Calculated properties

Compound & Symmetry & System & Theory & Density of states within about 0.2 eV of the Fermi level [states/eV per atom] & Mean Fermi velocity [10⁵ m/s] & Energy relative to the unstrained cell [meV/atom] & Uniaxial stress, positive in tension [GPa] \\
\hline
VPd & Pmma, orthorhombic & -0.75% uniaxial strain along [100] & r²SCAN & 1.169 & 2.927 & 0.556 & -1.988 \\